Simulation summary

When orthorhombic MgGeN2 (+3% [010] uniaxial strain) is calculated with DFT (PBEsol), the electron effective mass is 0.24 m₀.